At the r2SCAN+rVV10 level, the reaction Ru(EtCp)2 → C14H17Ru* + H* (by C-H scission; Ru(EtCp)2 = bis(ethylcyclopentadienyl)ruthenium) at a full inhibitor layer of pyridine (bound by pyridine → C5H4N* + ½ H2; 4.6 per nm²) on bare Mo(110) (1.54 nm² cell) (remark: the inhibitors move aside, over an unknown barrier) shows an interatomic distance between the reacting carbon and hydrogen atoms at the transition state of 1.61 Å, an interatomic distance between the reacting hydrogen and molybdenum atoms at the transition state of 1.84 Å and an interatomic distance between the reacting carbon and molybdenum atoms at the transition state of 2.36 Å.
According to r2SCAN+rVV10, the reaction Ta(NMe2)5 → C10H29N5Ta* + H* (by C-H scission; Ta(NMe2)5 = pentakis(dimethylamido)tantalum) at a full inhibitor layer of acetylacetone (enol) (bound by Hacac → C5H7O2* + ½ H2; 2.5 per nm²) on bare Ru(0001) (1.57 nm² cell) has an interatomic distance between the reacting carbon and hydrogen atoms at the transition state of 1.74 Å, an interatomic distance between the reacting hydrogen and ruthenium atoms at the transition state of 1.79 Å and an interatomic distance between the reacting carbon and ruthenium atoms at the transition state of 3.45 Å.
According to r2SCAN+rVV10, the reaction Mo(PhEt)2 → C16H19Mo* + H* (by C-H scission; Mo(PhEt)2 = bis(ethylbenzene)molybdenum) at a full inhibitor layer of bis(dimethylamino)dimethylsilane (bound by SiMe2(NMe2)2 → SiC4H12N* + C2H6N*; 1.3 per nm²) on bare W(110) (1.48 nm² cell) (remark: the inhibitors move aside, over an unknown barrier) has an interatomic distance between the reacting carbon and hydrogen atoms at the transition state of 1.50 Å, an interatomic distance between the reacting hydrogen and tungsten atoms at the transition state of 2.27 Å and an interatomic distance between the reacting carbon and tungsten atoms at the transition state of 2.48 Å.
At the r2SCAN+rVV10 level, the reaction Hf(NEtMe)4 → C12H31HfN4* + H* (by C-H scission; Hf(NEtMe)4 = tetrakis(ethylmethylamido)hafnium) at a full inhibitor layer of acetylacetone (enol) (bound by Hacac → C5H7O2* + ½ H2; 2.7 per nm²) on bare Cu(111) (1.48 nm² cell) (remark: the inhibitors move aside, over an unknown barrier) shows an interatomic distance between the reacting carbon and hydrogen atoms at the transition state of 2.02 Å, an interatomic distance between the reacting hydrogen and copper atoms at the transition state of 1.80 Å and an interatomic distance between the reacting carbon and copper atoms at the transition state of 3.32 Å.